[r2SCAN] Mg2Al2CdS6 [C2/m, no. 12]: ΔHf = -1.26 eV/atom
[HSE06] Nb3Pd4Si4 [Immm, no. 71]: calculated band-gap energy = 0.00 eV
[HSE06] AgIn3Sb2Se2 [P-4m2]: calculated lowest direct bandgap = 0.168 eV
[r2SCAN] RuSn4 [P3121, no. 152]: bulk elastic modulus = 83 GPa
[PBEsol] WSi2C3 [P3m1], at 6 GPa: calculated band-gap energy = 0.00 eV
[DSH] H8N2ClF [F-43m]: calculated lowest direct bandgap = 9.476 eV
[PBEsol+U+D3(BJ)] SrCu2O2 [I41/amd, no. 141], biaxially strained by +2% in the (100) plane: calculated band-gap energy = 1.88 eV [lab value: unstrained SrCu2O2 (I41/amd): band gap = 3.3 eV (298 K)]
[PBEsol] RbKMnF6 [F-43m], spins up-up-down-down: net magnetization = 0.00 μB per atom